Calculated properties

[DFT (PBEsol)] In2AgCa3 (space group No. 123): mean atomic volume = 26.3 A^3/atom